Formula & System & Theory & Remark & Activation barrier (from the adsorbed state) [eV] & Transition-state energy (relative to the separated reactants) [eV] & Reverse barrier (from the adsorbed products) [eV] & Overall barrier (largest rise from any state to a later one, desorption included) [eV] \\
\hline
SiO₂(10-10) α-quartz surface bearing 7.6 vicinal silanols/nm² & reaction O-H* + WF6 → O-WF5* + HF (first ligand exchange), 1.31 nm² cell & RPBE//r2SCAN+rVV10 & r2SCAN+rVV10 missed its lab check on barriers & 1.28 & 1.53 & 0.19 & 1.53 \\